First-principles data

HSE06 predicts that a (311) film of Ir1 Sn2 (~8 Å thick) has a calculated band gap of 0.00 eV. r2SCAN+SOC predicts that a neutral C vacancy (next to 4 Al) in Al4 C5 Ta2 (space group C2/m) (pure-element reservoirs, 33-atom supercell) (remark: doubtful: it includes the strain energy of another functional's geometry) has a formation energy E_f of 1.59 eV. PBEsol predicts that Ca2NiC2 (space group P-3m1) has a lowest zone-center optical phonon frequency (negative if imaginary) of 61.46 cm⁻¹. EAM (force field) gives the (10-10) surface of Cu4Al (space group P-3m1) (9.1 Å film) a specific surface energy of 1.23 J m⁻². r2SCAN+rVV10 predicts that a neutral Ca vacancy in Ca3CoIn3Sn2 (space group P-62m) (27-atom cell) has a density of electronic states g(E) within roughly 0.4 eV on either side of the Fermi level of 0.553 states/eV per atom. BEEF-vdW gives a (10-10)-oriented Ag1 Hf1 Zn1 surface (space group P-62m) (thickness t = 20.1 Å) a density of electronic states g(E) within roughly 0.2 eV on either side of the Fermi level of 0.690 states/eV per atom. r2SCAN+D3(BJ)-ATM predicts that a neutral Zn-on-W antisite in W1 Zn6 (space group Fm-3m) (28-site supercell, μ_Zn at the Zn-rich limit) has a formation energy E_f of 1.46 eV. r2SCAN gives a (110)-oriented Ag1 Ca1 Ga1 Mg1 surface (space group F-43m) (thickness t = 7.3 Å) a mean nearest-neighbour distance of 2.916 Å, a vertical distance between the film's topmost and bottommost nuclei of 5.498 Å and a shortest interatomic distance d_min of 2.854 Å. r2SCAN+SOC predicts that D022 TaPd3 has a density of electronic states g(E) within roughly 0.4 eV on either side of the Fermi level of 0.363 states/eV per atom. PBEsol predicts that Al1 C1 N1 Si1 (space group P3m1) has a volume of 10.4 Å^3/atom. r2SCAN predicts that Mn1 Ta5 (space group Cmmm) (remark: doubtful: a missing or small moment may come from starting with too little spin, or none) has a ΔE_f of 0.05 eV/atom. PBEsol+SOC predicts that a neutral Ge vacancy in Ge4 N8 Si1 Sn1 (space group I-4) (supercell of 28 atoms) has a total spin magnetic moment of the cell of 4 Bohr magnetons, a maximum local spin moment of 0.520 Bohr magnetons and a largest absolute orbital contribution to an atom's magnetic moment of 0.002 Bohr magnetons.